Task: estimate the r2SCAN+rVV10 result for mercury dichloride (space group Pnma).
Answer: energy of formation -0.8 eV per atom
In experiments on HgCl2 (Pnma), the formation enthalpy is -224.3 kJ/mol (298.15 K).

Task: estimate the DFT-r2SCAN result for Na<sub>3</sub>PdO<sub>2</sub> (space group Ibam).
Answer: volume 14 Å³ per atom

Task: estimate the DFT-r2SCAN result for BaZn<sub>4</sub>SiAs<sub>2</sub> (space group P4/mmm).
Answer: energy of formation -0.5 eV per atom

Task: estimate the DFT-r2SCAN result for Cr<sub>2</sub>RhS<sub>4</sub> (space group Fd-3m).
Answer: volume 18 Å³ per atom